Q: What does DFT (r2SCAN) give for GePd5 (space group C2/m, No. 12)?
A: The average distance from the Pd site to its 12 nearest neighbors is 2.810 Å.

Task: estimate the DFT (r2SCAN) result for PdCuZn4 (space group C2/m).
Answer: average distance from the Pd site to its 12 nearest neighbors 2.672 Å

Q: What does DFT (r2SCAN) give for Pd3Ti2 (space group C2/m, No. 12)?
A: The average distance from the Pd site to its 12 nearest neighbors is 2.787 Å.

Q: What does DFT (PBEsol) give for Co3FePd2 (space group P2/m, No. 10)?
A: The average distance from the Pd site to its 12 nearest neighbors is 2.614 Å.

Task: estimate the DFT (r2SCAN) result for PdPt5 (space group C2/m, No. 12).
Answer: average distance from the Pd site to its 12 nearest neighbors 2.780 Å

Task: estimate the DFT (r2SCAN) result for Ni2Pd2V (space group C2/m, No. 12).
Answer: average distance from the Pd site to its 12 nearest neighbors 2.634 Å